1. ErBi on AlGaN2(0001): r2SCAN specific interface energy γ_i 0.55 J m-2
2. intermetallic Ca2IrPtZn (Imm2): r2SCAN Ir quadrupolar coupling magnitude 629 MHz, highest Ir NQR frequency 326 MHz, V_zz(Pt) -40.2 ×10²¹ V/m², asymmetry parameter η of the Pt EFG tensor 0.46
3. Hg3VO2F6 (C2/m): r2SCAN+U+rVV10 effective mass of holes within the layers 2.1 m0, m*_DOS,h 1.9 m0, VB effective density of states at 300 K 6.7e+19 cm⁻³, VB1–VB2 splitting in the spin channel of the VBM 0.23 eV, E_VBM − E_VBM(opposite spin) 0.28 eV
4. cesium thallium telluride Cs6TlTe4 (P6_3mc): r2SCAN+rVV10 NN Tl–Te separation 3.06 Å, NN Cs–Te separation 3.74 Å
5. intermetallic NbCo8 (I4/mmm): r2SCAN with spin–orbit coupling m_L(Nb) with spins along the c direction -0.023 μB
6. barium aluminum nitride Ba7Al3N2 (P2/m): r2SCAN mean Ba Bader volume 31.2 Å³, mean Al Bader volume 50.9 Å³, mean N Bader volume 19.8 Å³
7. P42/n Nb3Si(100) on Pm-3m K3AuO(100): r2SCAN+rVV10 (remark: this method failed a lab check: work of separation) W_sep 2.36 J m-2
8. a-Ti0.7Al0.3O1.35N0.34 deposited on GaN: r2SCAN (remark: a learned potential made the glass) insulator density 3.462 g/cm3, gate dielectric optical permittivity ε_opt 5.023
9. intermetallic Mg4Au2In5 (P2/m), gold-197 Mössbauer spectra: r2SCAN quadrupole splitting ΔE_Q of Au 1.84 mm/s, V_zz(Au) 16.6 ×10²¹ V/m², asymmetry parameter η of the Au EFG tensor 0.53
10. strontium ruthenium iridium oxide Sr2RuIrO6 (R-3), iridium-193 Mössbauer spectra: r2SCAN quadrupole splitting ΔE_Q of Ir 0.08 mm/s, V_zz(Ir) 0.54 ×10²¹ V/m², asymmetry parameter η of the Ir EFG tensor 0.00
11. LaZnSbO (P4/nmm), fluorine substituting for oxygen (F_O), in the growth that favours it most: r2SCAN with HSE06 band edges (remark: further charges may be stable) formation energy (charge +1, Fermi level at VBM) -0.14 eV, formation energy (charge 0, Fermi level at VBM) 0.44 eV
12. intermetallic Pt2PdSn (P4/mmm): r2SCAN V_zz(Pt) -19.7 ×10²¹ V/m², asymmetry parameter η of the Pt EFG tensor 0.01
13. ordered Hf0.5Ti0.5O2 (P-1), hydrogen interstitial (H_i): DD-RSH-CAM (remark: further charges may be stable) E_c − ε(+/0) 1.81 eV
14. scheelite-type YVO4, molybdenum substituting for vanadium (Mo_V), in the growth that favours it most: r2SCAN with HSE06 band edges (remark: further charges may be stable) defect formation energy at mid-gap -1.10 eV
15. intermetallic CrFeCo2 (Imm2): r2SCAN with spin–orbit coupling m_orb(Cr) for M ∥ a -0.007 μB, m_orb(Fe) for M ∥ a 0.045 μB, orbital moment μ_L of Cr for b-axis magnetisation -0.009 μB, orbital moment μ_L of Fe for b-axis magnetisation 0.045 μB
16. yttrium rhodium iridium germanide Y2Rh3IrGe4 (P-4m2): r2SCAN V_zz(Ir) -3.03 ×10²¹ V/m², asymmetry parameter η of the Ir EFG tensor 0.00, Ir quadrupolar coupling magnitude 59.7 MHz, highest Ir NQR frequency 29.8 MHz
17. HgCd4S5 (R3m): HSE06 with spin–orbit coupling intrinsic Seebeck coefficient at 900 K -627 uV/K
18. intermetallic La5Ni2Al (I4/mcm): r2SCAN Al quadrupolar coupling magnitude 2.21 MHz, highest Al NQR frequency 0.664 MHz
19. AgAuZn5 (P4/mmm), 197Au Mössbauer spectrum: r2SCAN quadrupole splitting ΔE_Q of Au -1.33 mm/s, V_zz(Au) -12.6 ×10²¹ V/m², asymmetry parameter η of the Au EFG tensor 0.00
20. MgCd4Se5 (I-4): r2SCAN+rVV10 u_rms of Mg along c at 298 K 0.133 Å, root mean square atomic displacement (Mg, ⊥ c, 298 K) 0.131 Å, u_rms of Cd along c at 298 K 0.146 Å, root mean square atomic displacement (Cd, ⊥ c, 298 K) 0.145 Å, u_rms of Se along c at 298 K 0.127 Å, root mean square atomic displacement (Se, ⊥ c, 298 K) 0.126 Å
21. Ag4TeO5 (I4/m): HSE06 with spin–orbit coupling intrinsic σ/τ along the a axis at 600 K 0.0025 ×10¹⁸ per Ω m s, intrinsic σ/τ along the a axis at 900 K 0.075 ×10¹⁸ per Ω m s, intrinsic σ/τ along c at 600 K 0.0031 ×10¹⁸ per Ω m s, intrinsic σ/τ along c at 900 K 0.090 ×10¹⁸ per Ω m s
22. ordered Mg0.75Zn0.25O (Cm): r2SCAN root-mean-square displacement of oxygen atoms along a at 298 K 0.080 Å, b-axis RMS displacement of O at 298 K 0.077 Å, u_rms of O along c at 298 K 0.077 Å
23. tin tantalum sulfide SnTaS2 (P6_3/mmc): r2SCAN spectral width of the indefinite-permittivity range 0.63 eV
24. iron germanide Fe5Ge (P-3m1): PBEsol majority-spin electronic density of states N_↑(E_F) 0.35 per eV per atom, e–ph coupling parameter λ_maj of majority-spin electrons 0.20, λ_tr (majority spin) 0.21